- (UO2)2(C2O4)(OH)2·2H2O (space group P-1): r2SCAN+rVV10 mean U Bader volume 14.6 Å3, mean H Bader volume 1.7 Å3, mean C Bader volume 4.1 Å3, mean O Bader volume 16.6 Å3
- Sn₂GaMg₈ (space group C2/m): DFT-r2SCAN mean Mg Bader volume 10.1 Å3, mean Ga Bader volume 52.9 Å3, mean Sn Bader volume 55.8 Å3
- PdKF₃ (space group Pm3̄m): DFT-r2SCAN mean K Bader volume 20.0 Å3, mean Pd Bader volume 14.0 Å3, mean F Bader volume 14.5 Å3
- ZnLa₂As₄ (space group I4̄m2): DFT-r2SCAN mean La Bader volume 21.6 Å3, mean Zn Bader volume 15.1 Å3, mean As Bader volume 27.3 Å3
- La₃O₃Se (space group R3̄): DFT-r2SCAN mean La Bader volume 22.7 Å3, mean O Bader volume 15.7 Å3, mean Se Bader volume 33.8 Å3
- Ba3CaSn2O9 (space group P-3m1): DFT-r2SCAN mean Ba Bader volume 23.3 Å3, mean Ca Bader volume 10.6 Å3, mean Sn Bader volume 9.5 Å3, mean O Bader volume 14.3 Å3
- Cs3As2 (space group C2/c): r2SCAN+rVV10 mean Cs Bader volume 39.2 Å3, mean As Bader volume 41.5 Å3
- Rh₆Mn₅As (space group Immm): DFT-r2SCAN mean Mn Bader volume 10.4 Å3, mean Rh Bader volume 16.9 Å3, mean As Bader volume 14.0 Å3